Q: What does DFT (r2SCAN) give for a (100)-oriented surface of Ni2LaGeN [Cmcm, no. 63] (film 5.5 angstroms in thickness)?
A: The density of states within about 0.2 eV of the Fermi level is 0.785 states/eV per atom.

Q: What does DFT (r2SCAN) give for BiAcK2Te4 [P2/m, no. 10]?
A: The mean distance from K to its 6 nearest neighbours is 3.573 Å.

Q: What does vdW-DF-cx give for an Au-on-Ti substitution in alpha2-AlTi3 (sublattice concentration 1/18) (remark: doubtful: it includes the strain energy of another functional's geometry)?
A: The substitution energy is -0.19 eV.

Task: estimate the AM05 result for a (11-20)-oriented surface of AgNiF2 [R-3m, no. 166] (film 5.8 angstroms in thickness).
Answer: work function 4.35 eV

Task: estimate the DFT (r2SCAN) result for the (100) surface of LaS2 [Pnma] (4.0 Å film).
Answer: surface energy 0.46 J/m2

Task: estimate the DFT (PBEsol) result for a neutral Zn-site vacancy (site 2 of 3) in Zn5NbZr4 [P4/mmm, no. 123] (40-atom cell, chemical potentials of the pure elements).
Answer: defect formation energy 1.72 eV

Q: What does DFT (PBEsol) give for a (110)-oriented surface of Al2Co3Mo [P4/mmm, no. 123] (film 7.7 angstroms in thickness)?
A: The mean distance to the nearest neighbour is 2.424 Å, the distance between the film's outermost nuclei is 6.179 Å and the shortest distance between two atoms is 2.381 Å.

Task: estimate the DFT (PBEsol) result for the (100) surface of TiCoNi2Si2 [P21/m] (11.4 Å film).
Answer: surface energy 2.16 J/m2

Task: estimate the DFT (PBEsol) result for neutral interstitial Mo in CrMo2VO6 [R3, no. 146] (40-atom cell, chemical potentials of the pure elements).
Answer: defect formation energy 2.21 eV

Task: estimate the hybrid DFT (HSE06) result for a Re-on-Mn substitution in Fe4MnB2P [Fmmm, no. 69] (sublattice concentration 1/4) (remark: doubtful: it includes the strain energy of another functional's geometry).
Answer: substitution energy 0.58 eV

Task: estimate the hybrid DFT (HSE06) result for a (110)-oriented surface of InSrP [P4/nmm, no. 129] (film 9.1 angstroms in thickness) (remark: doubtful).
Answer: density of states within about 0.2 eV of the Fermi level 0.192 states/eV per atom

Q: What does DFT (PBEsol) give for a (101)-oriented surface of Co2Fe3 [P4/mmm, no. 123] (film 11.0 angstroms in thickness)?
A: The density of states within about 0.2 eV of the Fermi level is 0.777 states/eV per atom, the spin polarisation near the Fermi level is -45.43 % and the largest spin moment on one atom is 2.947 μB.

Q: What does DFT (PBEsol) give for a Pt-on-Ti substitution (site 2 of 3) in TaTiO4 [Cmm2, no. 35] (sublattice concentration 1/6)?
A: The density of states within about 0.4 eV of the Fermi level is 0.363 states/eV per atom, the spin polarisation near the Fermi level is 25.54 %, the net spin moment of the cell is 2.49 μB and the largest spin moment on one atom is 0.496 μB.

Task: estimate the MS-PBEl result for La4MgCaSe3S3 [P2/m, no. 10].
Answer: density of states within about 0.4 eV of the Fermi level 0.353 states/eV per atom and energy of mixing from CaMgLa4S6 and CaMgLa4Se6 in the P2/m structure 23.28 meV/atom

Task: estimate the DFT (PBEsol) result for BiIn4Sb3 [I4mm, no. 107].
Answer: volume 28.0 Å³/atom

Q: What does vdW-DF3-opt2 give for YTiVIr2 [F222]?
A: The density of states within about 0.4 eV of the Fermi level is 0.773 states/eV per atom.